First-principles data

transition-state theory on rev-vdW-DF2//r2SCAN+rVV10 predicts that the reaction SiH2Br2(g) → SiH2Br* + Br* (dissociative adsorption; the two halves go to the two atoms of one dimer) at whichever two nearby dimer atoms give the lowest path (bare Si and bare Si) on bare Si(001)-2×1 surface (2.36 nm² cell) (remark: r2SCAN+rVV10 missed its lab check on barriers) has a log10(rate/s⁻¹) per free site from the gas at 1 Torr, 400 °C of 3.6, a log10(rate/s⁻¹) per free site from the gas at 1 Torr, 600 °C of 3.0, a log10(rate/s⁻¹) per free site from the gas at 1 Torr, 800 °C of 2.6, a log10(rate/s⁻¹) per free site from the gas at 1 Torr, 1000 °C of 2.4, a common logarithm of the rate constant in s⁻¹ for the adsorbed reactant to cross the barrier at 400 °C of 11.7 and a common logarithm of the rate constant in s⁻¹ for the adsorbed reactant to cross the barrier at 600 °C of 11.7.